Computed values

crystal, symmetry, system, theory, remark, result
chalcopyrite copper aluminum disulfide, -, -, r2SCAN meta-GGA, -, density of states effective mass of holes mdh 1.456 m_0; vertical energy spacing from the valence band edge to the next band below 0.17 eV
SiAsH, P3m1, -, DFT (PBEsol), -, net magnetization 0.00 μB per atom
Tl2Rb3Cl5, "P4/mmm, no. 123", -, r2SCAN+rVV10, without LO-TO splitting, ω_max(Γ) 178 1/cm
BiAgMg, "F-43m, no. 216", -, r2SCAN+rVV10, -, net magnetization 0.00 μB per atom
NaBa4B3P6, Im-3m, -, r2SCAN meta-GGA, -, E_f -0.81 eV atom⁻¹
TaCdS2, "P-6m2, no. 187", -, rev-vdW-DF2, -, calculated density 7.24 g/cm3; total DOS at the Fermi energy 0.51 per eV per atom
LaBr3Cl2O4, "P2/m, no. 10", -, derived from perturbation theory for the dielectric response (r2SCAN), -, in-plane birefringence 0.813
Ta2O3BrCl3, Cm, -, r2SCAN+D4, without LO-TO splitting, ω_max(Γ) 826 1/cm
SrBaSeS, "R3m, no. 160", "temperature: 300, carriers: electrons, doping: 19", r2SCAN meta-GGA, -, electron deformation potential 3.9 eV; AMSET input high-frequency relative permittivity 4.6; static permittivity entered in the AMSET transport calculation 11.7; polar phonon effective energy ħω_eff 28 meV; longitudinal modulus CL as entered in AMSET 81 GPa
Nb3KO7, "I-4m2, no. 119", "wavelength: 633, thickness: 200", DFT (PBEsol), -, "CIE a* 32; b* color value (+ yellow, − blue) -8; chroma 33; solar absorptance αs (flat surface) 54 %; visible light transmittance of a film 200 nm thick 25 %; spectral width of the hyperbolic region 0.82 eV"
InAgP2Se6, "R3, no. 146", -, r2SCAN+rVV10, or more, mh* along the heaviest direction 50 m_0
In3BiY2O9, "P63cm, no. 185", -, r2SCAN meta-GGA, -, net magnetization 0.00 μB per atom
Ca4Cd3H, I-4m2, -, r2SCAN meta-GGA, -, E_f -0.37 eV atom⁻¹
MgInP8, P-1, -, r2SCAN meta-GGA, -, mean atomic volume 20.0 Å3/atom
Ti3HfCN3, "Pm-3m, no. 221", -, "r2SCAN, for the best-conducting or the mean polarisation", above a zero of ε1 at 2.31 eV that is too damped to count, energy of the first plasmon for the polarisation of highest conductivity or averaged over polarisations 15.34 eV
multilayer Ti2CO2 MXene, -, -, r2SCAN meta-GGA, -, clamped-ion dielectric permittivity ε(∞) 13.11